First-principles data

r²SCAN run on substitutional Co on the Si sublattice at the Σ5 (310)/[001] STGB in fluorite CoSi₂, 1 antisite/0.89 nm² (remark: not checked against measurements; the host has moments that may be an artifact; the fracture surfaces are metastable) finished: Rice-Wang change in the work of separation per antisite atom (negative if embrittling) (antisite atom at its most stable site on either fracture surface) = -0.67 eV, change in the work of separation per area (antisite atom at its most stable site on either fracture surface) = -0.12 J/m², free-surface segregation energy from a substitutional site in bulk CoSi2 (negative if bound) (antisite atom at its most stable site on either fracture surface) = -1.83 eV
TASK run on V_O near an interface of HfO₂/SiO₂/Si(110), in SiO₂ (amorphous), 2.5 Å away from its boundary with the upper (110) side of the Si slab, interface no. 1, site with 2-fold silicon coordination (remark: one site in one model; one charge is only metastable; not converged with the cell's size; the same calculation in HSE06 missed its lab check) finished: transition level above valence band of Si (+2/0) = -0.74 eV, transition level above valence band of Si (+1/0) = -2.32 eV